DFT results

According to HSE06 ΔSCF, an N atom (bonded to 3 Si at 1.68 to 1.82 Å; 2.8 Å from the defect's centre; 6.6 Å into the amorphous Si3N4 from the interface) at an N dangling bond (backed by two Si) (charge -1; 5.1 Å into the amorphous Si3N4 from the interface) in a stack of SiO2-covered Si3N4 (model 2) (remark: atoms' shifts narrowly missed their lab check; one small model of the interface) has a core-level N 1s binding-energy shift (relative to the same atom without the defect) of -0.90 eV.
According to RPBE ΔSCF on r²SCAN+rVV10 geometries, an N atom (bonded to 2 C) of intact adsorbed 1,2,4-triazole on (2×2)-O_hcp/Ru(0001) at θ_O = 0.25 (adsorbed at an areal density of 0.99/nm²) (remark: not checked against measurements) has a core-level N 1s binding-energy shift (relative to N bonded to 2 C in gaseous triazole, after adding the adsorbate-free surface's work function) of -1.09 eV.
At the RPBE ΔSCF on r²SCAN+rVV10 geometries level, an N atom (bonded to 3 Si, and to Ti of the surface) of intact adsorbed trisilylamine on clean TiN(100) surface (adsorbed at an areal density of 0.86/nm²) (remark: not checked against measurements; at best metastable, as a reacted form is lower) shows a core-level N 1s binding-energy shift (relative to N bonded to 3 Si in gaseous SiH3(NSi2H6), after adding the adsorbate-free surface's work function) of -2.19 eV.
At the HSE06 ΔSCF on r²SCAN geometries level, the (C_Si–H_i) defect complex in β-trisilicon tetranitride in P63/m, no. 176 (charge +1, atom: N with 1 H at 1.01 Å and 2 Si at 1.70 Å, 1.0 Å from the defect) (remark: such values missed their lab check) shows a core-level N 1s binding-energy shift (relative to the same site in the perfect crystal) of 0.34 eV and a core-level N 1s binding-energy shift (relative to the mean over N's sites in the perfect crystal) of 0.04 eV.
At the HSE06 ΔSCF on r²SCAN+rVV10 geometries level, an N atom (bonded to 2 C and Zr, and to Hf of the surface) of intact adsorbed Zr(NMe2)4 on OH-terminated amorphous HfO2 (6.7 OH nm⁻²) (adsorbed at an areal density of 0.84/nm²) (remark: not checked against measurements; one small patch, and a learned potential made the glass; at best metastable, as a reacted form is lower; a bond of the surface opens) shows a core-level N 1s binding-energy shift (relative to N bonded to 2 C and Zr in gaseous Zr(NMe2)4) of 0.08 eV.
According to PBEsol ΔSCF on r²SCAN+rVV10 geometries, an N atom (in C6H19AlN3; bonded to H, 2 C and Al; donating an H bond to O) of reacted Al(NMe2)3 (turned into C6H19AlN3 (with H from the slab, on Al and O)) on OH-terminated amorphous Al2O3 (7.2 OH nm⁻²) (adsorbed at an areal density of 0.90/nm²) (remark: not checked against measurements; one small patch, and a learned potential made the glass; the surface is metastable, as it has a lower form; other products may be lower) has a core-level N 1s binding-energy shift (relative to N bonded to 2 C and Al in gaseous Al(NMe2)3) of 2.36 eV.
At the PBEsol ΔSCF on r²SCAN+rVV10 geometries level, an N atom (bonded to 3 C and Al) of intact adsorbed AlH3(NMe3) on clean NiAl(110) surface (adsorbed at an areal density of 1.08/nm²) (remark: not checked against measurements; the hole is probably overscreened in this small cell) shows a core-level N 1s binding-energy shift (relative to N bonded to 3 C and Al in gaseous AlH3(NMe3), after adding the adsorbate-free surface's work function) of -0.34 eV.
According to r²SCAN ΔSCF on r²SCAN+rVV10 geometries, an N atom (bonded to 2 C and Sn, and to Zn of the surface) of intact adsorbed Sn(NMe2)4 on clean surface of InGaZnO4 in the amorphous phase (adsorbed at an areal density of 0.86/nm²) (remark: not checked against measurements; one small patch, and a learned potential made the glass) has a core-level N 1s binding-energy shift (relative to N bonded to 2 C and Sn in gaseous Sn(NMe2)4) of 1.27 eV, an initial-state part of the N 1s shift (relative to N bonded to 2 C and Sn in gaseous Sn(NMe2)4) of 2.59 eV and a final-state (screening) part of the N 1s shift (relative to N bonded to 2 C and Sn in gaseous Sn(NMe2)4) of -1.32 eV.
According to PBEsol ΔSCF on r²SCAN+rVV10 geometries, an N atom (in C9H24HfN3; bonded to 2 C and Hf) of the adsorbed product of the step Hf(NEtMe)4 → Hf(NEtMe)3* + NEtMe* on clean Ge(100)-p(2×2) surface with asymmetric dimers (adsorbed at an areal density of 0.78/nm²) (remark: not checked against measurements; the product may have lower forms) has a core-level N 1s binding-energy shift (relative to N bonded to 2 C and Hf in gaseous Hf(NEtMe)4) of 0.23 eV.
According to HSE06 ΔSCF on r²SCAN+rVV10 geometries, an N atom (in C12H31N4W; bonded to H, 2 C and W; donating an H bond to O) of reacted W(NtBu)2(NMe2)2 (turned into C12H31N4W (with H from the slab, on O)) on (0001)-oriented crystalline SiO2 (α-quartz) with 9.7 geminal surface hydroxyls per nm² (adsorbed at an areal density of 0.70/nm²) (remark: not checked against measurements; other products may be lower) has a core-level N 1s binding-energy shift (relative to N bonded to 2 C and W in gaseous W(NtBu)2(NMe2)2) of 1.91 eV.
At the HSE06 ΔSCF on r²SCAN geometries level, Mg on Ga's site in wurtzite GaN in P63mc (charge -1, atom: N with 3 Ga at 1.91 Å and 1 Mg at 2.03 Å, 2.0 Å from the defect) (remark: such values missed their lab check) shows a core-level N 1s binding-energy shift (relative to the perfect crystal) of -1.05 eV.
According to HSE06 ΔSCF, an N atom (bonded to 1 N at 1.61 Å and 3 Si at 1.74 to 1.99 Å; 1.6 Å from the defect's centre; 4.7 Å into the amorphous Si3N4 from the interface at the metal face (0001) of Al0.25Ga0.75N) at an N dangling bond (backed by two Si) (charge +1; 3.5 Å into the amorphous Si3N4 from the interface at the metal face (0001) of Al0.25Ga0.75N) in a stack of polar-oriented Al0.25Ga0.75N with Si3N4 overlayers (remark: atoms' shifts narrowly missed their lab check; one small model of the interface) has a core-level N 1s binding-energy shift (relative to the same atom without the defect) of 2.87 eV.
According to r²SCAN ΔSCF on r²SCAN+rVV10 geometries, an N atom (bonded to 2 H, and to 2 Ir of the surface) of intact adsorbed NH2 on 0.25 ML O(fcc)/Ir(111)-(2×2) (adsorbed at an areal density of 0.98/nm²) (remark: not checked against measurements) has a core-level N 1s binding-energy shift (relative to N bonded to 3 H in gaseous NH3, after adding the adsorbate-free surface's work function) of -1.42 eV, an initial-state part of the N 1s shift (relative to N bonded to 3 H in gaseous NH3, after adding the adsorbate-free surface's work function) of 3.40 eV and a final-state (screening) part of the N 1s shift (relative to N bonded to 3 H in gaseous NH3, after adding the adsorbate-free surface's work function) of -4.82 eV.
According to HSE06 ΔSCF, an N atom (bonded to 1 H at 1.02 Å and 2 Si at 1.74 to 1.75 Å; 4.6 Å into the amorphous Si2N2O from the interface) in a stack of Si2N2O on Si(001) (remark: atoms' shifts narrowly missed their lab check; one small model of the interface) has a core-level N 1s binding-energy shift (relative to the mean line inside the amorphous Si2N2O) of 0.60 eV.
According to PBEsol ΔSCF on r²SCAN geometries, Ge on Si's site next to interstitial N in diamond cubic Si in Fd-3m (charge -1, atom: N with 2 Si at 1.64 Å, part of the defect) (remark: such values missed their lab check; one k-point can split like atoms by about 0.3 eV) has a core-level N 1s binding-energy shift (relative to N on Si's site at charge -1) of -2.20 eV.
According to RPBE ΔSCF on r²SCAN+rVV10 geometries, an N atom (bonded to 2 H, and to 2 Mo of the surface) of intact adsorbed NH2 on uncovered (110) face of molybdenum (adsorbed at an areal density of 0.89/nm²) (remark: not checked against measurements) has a core-level N 1s binding-energy shift (relative to N bonded to 3 H in gaseous NH3, after adding the adsorbate-free surface's work function) of -3.03 eV.